According to rVV10, TeSe₂ (C2, #5) (-2% uniaxial deformation along [010]) (remark: doubtful: it relaxed to a cell whose proportions differ from the given one's by over 8%; without LO-TO splitting) has a highest-frequency Γ mode without LO–TO splitting of 164 cm-1. At the GGA-PBEsol level, Hf2Ge (I4/mcm) (+3% shear strain between [001] and [110]) (remark: without LO-TO splitting) shows a highest-frequency Γ mode without LO–TO splitting of 260 cm-1.